Computed values

bixbyite In2O3, Be_In, charge -1, C1 symmetry / RPBE at r²SCAN's lattice / mean Be–O distance (defect Be to 3 O neighbours): 1.627 Å